## Ba2B2O5 in No. 14
r2SCAN results
elastic stiffness constant C46: -3.4 GPa

## NdCsTe2 in No. 166
HSE06 results
remark: 4f levels left out
calculated min. direct gap: 2.62 eV
calculated band gap with SOC: 1.59 eV
calculated smallest same-k valence-to-conduction gap with SOC: 2.38 eV

## Zr2NbC3 in Pnma
r2SCAN results
bare intraband plasma frequency ħω_p: 4.55 eV
smallest principal value of unscreened ħω_p: 4.31 eV
energy of the lowest plasmon mode: 16.77 eV
solar-weighted absorptance of an optically thick sample: 52 %
visible light transmittance of a 10 nm film: 36 %
energy width ΔE of the hyperbolic window: 0.00 eV

## XeNO3F in No. 14
r2SCAN+rVV10 results
effective electron mass at 32° to the a direction: 2.1 m0
effective electron mass at 32° to the ab-plane normal: 4.1 m0
me* along b: 5.9 m0